Calculated properties

compound & symmetry & case & functional & remark & result & experiment \\
\hline
marcasite-type osmium diantimonide & - & uniaxial strain ε = +2% along [100] & GLLB-SC & - & mean electron effective mass 0.60 electron masses & - \\
Cs3Bi (tricesium bismuthide) & Fm-3m, #225 & - & HSE06 hybrid DFT & - & calculated band gap 0.98 eV & band gap = 0.55 eV (β) \\
YAlN2 & P-4m2, #115 & - & DFT (PBE) & - & formation energy -1.19 eV per atom & - \\
Ni3Al4 & C2/m, #12 & - & WC & doubtful: it includes the strain energy of another functional's geometry & formation energy -0.39 eV per atom & - \\
Ba2SnTiO6 & P4/mmm & at 3 GPa & rigid-ion Morse (force field) & - & volume 13.2 Å³ per atom & - \\
Al5Co3 & Im-3m & - & DFT (PBEsol) & - & lowest optical phonon at the zone centre (negative if imaginary) -69.16 cm⁻¹ & - \\
WMoSe2Te2 & P-6m2, #187 & - & PBE+D3(BJ) & - & hole mass (harmonic mean over directions) 0.590 m_e & - \\
MoTa2VO8 & Cm, #8 & (001)-plane biaxial strain: +1% & revPBE & - & net magnetic moment 0.25 μB per atom & - \\
PNbS4 & I-4, #82 & +2% (001) biaxial strain, out-of-plane dimension fixed & DFT (PBE) & without LO-TO splitting & highest zone-center phonon frequency 406 cm⁻¹ & - \\
InAlO3 & C2/m & - & r2SCAN meta-GGA & doubtful: it includes the strain energy of another functional's geometry & formation energy -2.53 eV per atom & - \\
Ba3Ru2O7 & I4/mmm & - & SevenNet-0 (machine-learned potential) & - & lowest optical phonon at the zone centre (negative if imaginary) 60.59 cm⁻¹ & - \\
B4AlNP4 & R3m & - & DFT (PBEsol) & - & lattice constant a 3.183 Å; lattice constant c 39.40 Å; density 2.999 g/cm³; mean distance to the nearest neighbour 1.878 Å & - \\